First-principles data

O interstitial in 4:2:3 (In:Ga:Zn) amorphous In-Ga-Zn oxide (at a site where it rests at charge 0 as a peroxide ion, with O bonded to Ga at 1.96 Å, In at 2.19 Å, and O bonded to In at 2.09 Å, Zn at 2.19 Å, In at 2.64 Å) was studied in DD-PBE0 (remark: a learned potential made the glass; not checked against measurements, and a related check on crystals missed; a single hole may be bound too weakly; one site in one model; includes a lasting rearrangement of the glass), where its effective correlation energy U equals -0.10 eV. the reaction Ta(NH)* → Ta* + NH* on N-terminated ε-TaN(10-11) was studied in rev-vdW-DF2 (remark: this method puts whole depositions too far uphill), where its reaction energy (each species adsorbed separately) equals 0.52 eV. A Cl atom (bonded to S, and to Ni of the surface; one of 2 alike) of intact adsorbed SOCl2 on clean (010) face of orthorhombic NiSi (Pnma, shortest axis b) (at a coverage of 0.89/nm²) was studied in RPBE ΔSCF on r²SCAN+rVV10 geometries (remark: its lab check passed, but had no case like this; the thin slab distorts; the surface is metastable, as it has a lower form; at best metastable, as a reacted form is lower), where its core-level Cl 2p3/2 binding energy (from the Fermi level, calibrated to one measured line) equals 198.14 eV. gaseous TeHI (name: hydridoiodotellurium) was studied in ωB97X-D3(BJ), where its zero-point energy equals 0.191 eV. Within r²SCAN on r²SCAN+rVV10 geometries, a surface F atom (bonded to 3 Y; level with the surface's top heavy atom) of fluorinated (111)-oriented bixbyite Y2O3 surface with 3.1 μ-F per nm² is found to have a Bader charge of F (ground state) of -0.86 e and a Bader charge of F (with the core hole, counting its charge) of -0.03 e. Within optB88-vdW//r²SCAN+rVV10, the reaction O-H* + Hf(MeCp)2Me2 → O-Hf(MeCp)Me2* + MeCpH (Hf(MeCp)2Me2 = dimethylbis(methylcyclopentadienyl)hafnium) on hydroxylated monoclinic ZrO2(-111), with 4.5 bridging OH per nm² (1.33 nm² cell) (remark: not checked against measurements) is found to have a reaction energy (from the separated reactants to the adsorbed products) of -1.59 eV, a reaction energy (from the separated reactants to the separated products) of -0.74 eV, a reaction energy (from the separated reactants to the separated products, with the surface annealed) of -1.11 eV and a desorption energy of the gaseous product of 0.85 eV. an α-In2Se3-type monolayer of In2Se3 in its polar form (the polar form is taken with its fourfold metal below and sixfold above, in an applied vertical field D/ε0, positive upward, atoms held fixed, steps are vacuum above minus below, without the applied field's own drop) was studied in DFT-LDA (remark: not checked against measurements), where its electrostatic potential step at 2 V/nm equals 434.3 mV. a short-circuited IrAl/KNbO3/IrAl (001) heterostructure with Ir-terminated IrAl and with KNbO3 in the tetragonal P4mm phase (thickness 17 cation planes, terminated by KO, IrAl in the CsCl structure strained to match the ferroelectric, abrupt junctions, single-domain state) was studied in TASK on r²SCAN+rVV10 geometries (remark: the same calculation in r2SCAN+rVV10 missed its lab check; the electrode is strained by up to 6.1%; sensitive to the k-mesh; carriers spilled into the film in r2SCAN+rVV10, so barriers and fields reflect a pinned band edge, not the interface; includes any change in the interface's bonding), where its change in the electron barrier on polarization switching (pointing away from the electrode minus toward it) equals 0.95 eV.